Calculated properties

[r2SCAN] Mg-Rh-Sn compound MgRh2Sn4 (R-3m): volume-normalized absorption cross section of a small nanosphere in water (400–700 nm) = 20 μm²/μm³, volume-normalized absorption cross section of a small nanosphere in water (700–1350 nm) = 5.6 μm²/μm³
[r2SCAN] Ca1 Fe2 N1 P1 (Cmcm): largest local spin moment inside an integration sphere = 2.38 μ_B, ΔE (lowest non-altermagnetic order minus lowest altermagnetic order) = -236 meV per magnetic atom